First-principles data

Task: estimate the r2SCAN result for NaCdInI2Br2 (space group Pnma).
Answer: formation energy from the elements -1.0 eV/atom